According to HSE06@PBE, the (10-10) surface of hexagonal InGaO3 (P63/mmc) (11.4 Å film) has an ionization potential (IP) of 7.2 eV. According to HSE06@PBE, the (0001) surface of SiSn (P63/mmc) (20.7 Å film, hydrogen-capped) has an ionization potential (IP) of 4.7 eV. At the DFT-PBEsol level, a (11-20)-oriented As1 Ga3 P1 Sb1 surface (P3m1, No. 156) (slab thickness = 8.1 Å) shows an ionization potential (IP) of 4.9 eV. According to DFT-PBEsol, a (1 1 0)-oriented lithium hydride surface (Fm-3m, No. 225) (slab thickness = 9.9 Å) has an ionization potential (IP) of 4.1 eV. According to DFT (r2SCAN), a two-dimensional (2D) nanosheet of I1 In2 Sb1 (P63mc, No. 186) (2-layer-thick film) (remark: doubtful) has an ionization potential (IP) of 4.2 eV. According to WC, a (0 0 1)-oriented H1 Li4 P1 surface (I41/a, No. 88) (slab thickness = 9.0 Å) has an ionization potential (IP) of 3.4 eV. At the HSE06@PBE level, a two-dimensional (2D) nanosheet of Ga1 In3 S1 Se3 (Pm, No. 6) (2-layer-thick film) shows an ionization potential (IP) of 6.1 eV. According to HSE06@PBE, a (0 1 0)-oriented Al2 Ge1 O7 Si1 surface (Cm, No. 8) (slab thickness = 7.9 Å) has an ionization potential (IP) of 8.8 eV.